Computed values

At the RPBE on r2SCAN geometries level, the recoil ejection of Zn from the surface of reconstructed amorphous InGaZnO4 with OH, plus 3.4 HF per nm² (θ = 0° kick along the outward normal to Zn, anchored by 3 Zn-O and 1 Zn-F bonds, 1.29 Å below the highest atom, 1.16 nm² cell, 0 K) (remark: not checked against measurements; a learned potential made the glass) shows a neutral Zn removal energy at frozen geometry of 6.85 eV.
According to r2SCAN on HSE06 geometries, the N_O–Cu_i complex in sapphire (Al2O3) (charge +2, spin 1, about C1 symmetry, nucleus: Cu with 5 O at 1.93 to 2.01 Å, 1 N at 1.94 Å and 2 Al at 2.26 to 2.28 Å, part of the defect and with the most spin) (remark: transition-metal guests' couplings missed their lab check; much of the isotropic part may be the PAW potential's error; the orbital term is left out, and may be large) has a copper-63 isotropic hyperfine parameter of -198 MHz.